## alpha-Al₂O₃, aluminum vacancy (V(Al)), charge 0, spin 3/2, about C3 symmetry, nucleus: Al with 6 O at 1.85 to 1.97 Å, 4.0 Å from the atom with the most spin, mean of 3 alike
PBEsol on HSE06 geometries results
remark: the ground state is unsure
aluminum-27 nuclear quadrupole coupling eQV_zz/h: 2.47 MHz
Voronoi spin population of the atom: 0.007 electrons

## wurtzite AlN (P63mc), interstitial C, charge +3, spin 1/2, about C3v symmetry, nucleus: Al with 4 N at 1.81 to 1.94 Å and 1 C at 2.24 Å, 2.24 Å from the atom with the most spin, mean of 3 alike
PBEsol on HSE06 geometries results
remark: this charge is never the stable one; a lower, rearranged state exists; the sign means little, as η is near 1
aluminum-27 nuclear quadrupole coupling eQV_zz/h: -13.7 MHz